## amorphous indium gallium zinc oxide with an atomic ratio of In:Ga:Zn = 2:1:1, O atom (bonded to 2 In and 1 Ga; 2.61 Å from the defect) at an O vacancy holding two H (charge 0; as two H on metals; the missing O was bonded to 2 Ga and 1 Zn; nearest metals Ga at 1.9 Å, Zn at 1.9 Å, Ga at 2.2 Å, Ga at 2.8 Å and In at 3.6 Å)
LAK on r2SCAN geometries results
remark: such values missed their lab check; a learned potential made the glass; includes a lasting rearrangement of the glass
quadrupole coupling C_Q of ¹⁷O: 5.12 MHz